DFT results

r2SCAN meta-GGA run on Cs2RbYF6 in Fm-3m, #225 finished: lowest Γ-point phonon frequency excluding acoustic modes (imaginary reported as negative) = -72.00 cm-1
DFT (PBE) run on hcp Ti, biaxially strained by -2.4% in the (0001) plane finished: lowest Γ-point phonon frequency excluding acoustic modes (imaginary reported as negative) = 124.3 cm-1